DFT results

crystal, symmetry, system, theory, remark, formation energy [eV]
TaSiAs, P4/nmm, "neutral native As interstitial, 24-atom cell, from the pure elements", LDA, doubtful: it includes the strain energy of another functional's geometry, 6.50